Computed values

Crystal, Case, Theory, Remark, Result
amorphous InGaZnO4 (cooled at 270 K/ps), "O atom (neighbours Zn at 1.89 Å (which has 4 O), Zn at 1.97 Å (5 O), In at 2.09 Å (6 O)), defect-free, quenched sample 2, 1 eV broadening, energy scale calibrated to ZnO's measured peak", r2SCAN with a full core hole, such values missed their lab check; a learned potential made the glass, "E_onset (O K-edge, σ = 0.25 Mb) 531.33 eV; centroid energy of the O K-edge absorption spectrum between 528 and 548 eV 538.50 eV; energy of the 1st of 3 peaks in the oxygen K-edge X-ray absorption spectrum 533.9 eV; O K-edge absorption peak energy (2nd of 3 peaks) 538.3 eV; position of the 3rd of 3 oxygen K-edge X-ray absorption peaks 544.8 eV"
OH-terminated amorphous SiO₂ (4.1 OH nm⁻²), "C atom (in a molecule with no bond to the surface; bonded to 2 H, N and C) of intact adsorbed BuNH2, coverage = 0.69/nm2", r2SCAN on r2SCAN+rVV10 geometries, "one small patch, and a learned potential made the glass; the surface is metastable, as it has a lower form", "ground-state q_Bader(C) 0.33 e; net Bader charge of the core-ionized carbon atom, core-hole charge included -0.74 e; gain in QTAIM electron population of the adsorbate due to the core hole (exaggerates the charge transfer) 0.09"